PET-OMat-S (machine-learned potential) run on orthorhombic GaIn4P3Sb2 (Imm2) finished: Hill shear modulus = 25.99 GPa, aggregate Young's modulus Y (VRH) = 66.35 GPa, Poisson's ratio (Voigt–Reuss–Hill average) = 0.276, empirical-model Hv = 3.925 GPa, longitudinal sound velocity vl (polycrystalline) = 4.118 km s⁻¹, aggregate shear-wave velocity VS = 2.290 km s⁻¹
WC run on GaPV2O8 (C2/m) finished: net magnetic moment μ = 0.17 Bohr magnetons per atom
hybrid DFT (HSE06) run on ScB3N4 (P-4m2) (remark: without LO-TO splitting) finished: highest phonon wavenumber at q = 0 (without LO–TO splitting) = 1131 1/cm
vdW-DF-cx run on rhombohedral MoP3TaW (R3) finished: theoretical bandgap = 0.00 eV
DFT (PBEsol) run on orthorhombic AgAlInZr (Pmmm) finished: lowest zone-center optical phonon frequency (negative if imaginary) = 88.04 1/cm, EPC constant λ = 0.216, electron mean free path at 300 K = 13.32 nm
PET-OMat-S+D3(BJ) (machine-learned potential) run on ordered chalcopyrite zinc tin phosphide, (100)-plane biaxial strain: +1.6% finished: volume = 22.7 Å³ per atom
HISS run on monoclinic molybdenum diarsenide (C2/m), ε_biax = +1.6% in the (001) plane, all other strains zero finished: theoretical bandgap = 0.00 eV [experiment: unstrained MoAs2 (C2/m): band gap 0 eV (a metal, no gap)]
DFT (r2SCAN) run on L12 InPt3 (Pm-3m), (111)-plane biaxial strain: +0.8% finished: lowest zone-center optical phonon frequency (negative if imaginary) = 94.52 1/cm
rSCAN run on B4N3P (Pm) (remark: doubtful: it includes the strain energy of another functional's geometry) finished: E_form = -0.61 eV/atom
DFT (PBEsol) run on Cu2CdSiSe3Te (Cm) finished: aggregate shear-wave velocity VS = 2.086 km s⁻¹, θD from elastic constants = 244.3 K
PBEsol+SOC run on cubic CoIrMnPb (F-43m), P = 12 GPa finished: theoretical bandgap = 0.00 eV
DFT (PBEsol) run on orthorhombic potassium oxide (Pnma) finished: E_form = -1.05 eV/atom [experiment: K2O (cubic, Fm-3m): formation enthalpy -363 kJ/mol, or -1.25 eV/atom]
DFT (r2SCAN) run on cubic O2SbSc6Ta (Fm-3m) finished: electronic DOS in a window of about ±0.2 eV centered on the Fermi energy = 1.183 states/eV per atom
DFT (PBEsol) run on trigonal Al3As4In3Sb2 (P3m1) finished: bulk modulus = 56 GPa
optB88-vdW run on orthorhombic ISeY (Pmmn) finished: theoretical bandgap = 2.07 eV
hybrid DFT (HSE06) run on K2Li2PtO4 (C2/m) finished: theoretical bandgap = 3.05 eV
vdW-DF-cx run on H2AlCoO4 (Cm) (remark: doubtful) finished: conduction-band effective mass = 0.61 m_0
DFT (PBEsol) run on ZnGa2Se3S (Cm) finished: E_form = -0.65 eV/atom
BEEF-vdW run on LaRh2GeP (I4mm) finished: E_form = -0.98 eV/atom
DFT (r2SCAN) run on monoclinic HgNa2S2Se2Si (C2) finished: directionally averaged hole effective mass (harmonic mean) = 1.243 m_0
BEEF-vdW run on YCu3Al2 (P6/mmm) finished: E_form = -0.34 eV/atom
MACE-MPA-0 (machine-learned potential) run on tetragonal Ca4FeN2NiPt2 (I4/mmm) finished: aggregate shear-wave velocity VS = 2.689 km s⁻¹, θD from elastic constants = 342.7 K
SOGGA11 run on Mo2Sn3Sb (Fmm2) finished: electronic DOS in a window of about ±0.2 eV centered on the Fermi energy = 0.508 states/eV per atom
DFT (PBEsol) run on tetragonal Be2SSe (P-4m2), (100)-plane biaxial strain: +1% finished: lowest zone-center optical phonon frequency (negative if imaginary) = 179.8 1/cm, directionally averaged lattice thermal conductivity κL at 300 K = 76.50 W/m·K, in-plane (⊥ c) lattice thermal conductivity at 300 K = 83.39 W/m·K, lattice thermal conductivity κL along c at 300 K = 62.71 W/m·K, κl,avg (300 K, no isotope scattering) = 103.1 W/m·K